Simulation summary

DD-r2SCAN predicts that Ir on Ga's site in zinc-blende GaP (F-43m) (net spin 0 μB at charge 0 and 1 μB at charge -1, in a metastable form at charge -1) (remark: the spin is unsure; a lower electronic state was found) has a mass-weighted structural difference ΔQ = (Σ mi ΔR_i²)^½ between charge states 0 and -1 of 3.22 amu^½ Å and a largest atom displacement on changing charge state, 0/-1 of 0.14 Å.